DFT results

compound; case; theory; remark; core-level C 1s binding energy (from the vacuum level of the adsorbate-free surface, calibrated to one measured line) [eV]
a-HfO₂ functionalized with OH at 6.7 groups/nm²; "C atom (bonded to H, 2 C and Zr; one of 5 alike) of intact adsorbed ZrCp(NMe2)3, coverage 0.84 per nm²"; PBEsol ΔSCF on r2SCAN+rVV10 geometries; "its lab check passed, but had no case like this; one small patch, and a learned potential made the glass; a bond of the surface opens"; 289.36
non-crystalline SiO₂ carrying 4.1 fluorine atoms per nm² of surface; "C atom (in C4H8O; bonded to 3 H and C) of reacted butanal (inserted into a surface Si-O bond), coverage 0.69 per nm²"; r2SCAN ΔSCF on r2SCAN+rVV10 geometries; "its lab check passed, but had no case like this; one small patch, and a learned potential made the glass; the surface is metastable, as it has a lower form; other products may be lower"; 290.53